DFT results

Q: What does PBEsol give for Cu8Co [I4/mmm]?
A: The magnetization M is 0.11 Bohr magnetons per atom.

Q: What does SevenNet-0 (machine-learned potential) give for Sn6SSe3Te2 [Pmm2]?
A: The heat of formation is -0.39 eV atom⁻¹.

Q: What does PET-OMat-S (machine-learned potential) give for Ta2Pt [P4/nmm]?
A: The max. Γ phonon freq. (computed cell) is 171.5 1/cm.

Task: estimate the PBEsol result for ordered TiAuCuIn0.5Al0.5 [P-4m2].
Answer: DOS within ~0.2 eV of E_F 0.519 states/eV per atom

Task: estimate the r2SCAN+D3(BJ) result for Sr2PtO4 [Cmmm].
Answer: static dielectric constant ε_0 10.2

Q: What does HSE06 give for Zr5Ru3 [P4/mmm]?
A: The atomic volume is 18.5 A^3/atom.

Task: estimate the PBEsol result for InI [Cmcm].
Answer: calculated E_g^dir 0.941 eV

Task: estimate the PET-OMAD-S (machine-learned potential) result for Cs2CaCdSb2 [P-4m2].
Answer: C44 6.76 GPa, Poisson's ratio (Hill) 0.272, longitudinal sound speed in the polycrystalline material 2.544 km/s, polycrystalline shear wave velocity 1.423 km/s and Debye characteristic temperature from elastic data 140.7 K

Task: estimate the PBEsol result for BeZnSe2 [Pmn2_1].
Answer: atomic volume 19.4 A^3/atom

Q: What does r2SCAN-L give for Sc3AlO [Pmmm]?
A: The calculated E_gap is 0.00 eV.

Task: estimate the optB88-vdW result for Hf2Ge [I4/mcm] (ε = +4.5% along [100], all other strain components zero) (remark: doubtful).
Answer: DOS within ~0.2 eV of E_F 0.373 states/eV per atom

Q: What does PBEsol give for Sc3ZrSn2 [P-4m2]?
A: The DOS within ~0.2 eV of E_F is 0.785 states/eV per atom.

Q: What does optB88-vdW give for ordered Sc0.5Al0.5N [R-3m] (ε = -2.4% along [11-20], all other strain components zero)?
A: The elastic strain energy is 8.937 meV atom⁻¹ and the uniaxial tensile stress (negative in compression) is -11.99 GPa.

Q: What does r2SCAN give for Ir2CuAl4 [R-3m]?
A: The lowest optical-branch frequency at the BZ center (negative for an imaginary mode) is 74.81 1/cm.

Q: What does PBEsol give for Sc2NiAl8 [P4/mmm]?
A: The C33 is 203.4 GPa, the C44 is 70.18 GPa, the Poisson's ratio (Hill) is 0.200, the longitudinal sound speed in the polycrystalline material is 7.649 km/s, the polycrystalline shear wave velocity is 4.684 km/s and the Debye characteristic temperature from elastic data is 607.5 K.

Q: What does PET-MAD-S 1.6 (machine-learned potential) give for CsRbK2OI2 [I4mm]?
A: The G_Hill is 7.86 GPa, the Young's modulus E in the Hill approximation is 19.53 GPa, the C11 is 27.13 GPa, the C12 is 9.90 GPa, the C13 is 4.71 GPa and the C33 is 22.27 GPa.

Q: What does rVV10 give for Zr2SSe2Te [P3m1] (on the lattice of Sn2SSe2Te) (remark: doubtful: the gap is so narrow that the bands may be crossed or inverted)?
A: The calculated E_g^dir is 0.377 eV.

Q: What does r2SCAN give for ZrZn5 [Cmmm] (remark: without LO-TO splitting)?
A: The highest Γ-point phonon frequency is 231 1/cm.

Q: What does r2SCAN give for ordered Al0.5In0.5O [I4mm] (under uniaxial strain of -2% in the [110] direction)?
A: The static dielectric constant ε_0 is 9.1.

Task: estimate the optB88-vdW result for Zn4STe3 [P3m1].
Answer: calculated E_gap 0.30 eV

Task: estimate the N12-SX result for In3AlAs3Sb [Pmm2] (at 1 GPa).
Answer: calculated E_g^dir 0.706 eV

Q: What does PBEsol give for MgMn2P2 [P-3m1]?
A: The bulk elastic modulus is 113 GPa.

Q: What does PET-OMAD-S (machine-learned potential) give for LaMgSi [I4_1md]?
A: The bulk elastic modulus is 61 GPa.

Task: estimate the HSEsol result for PbCd2SeTe2 [Cm] (+0.75% uniaxial strain along [010]).
Answer: calculated E_gap 1.82 eV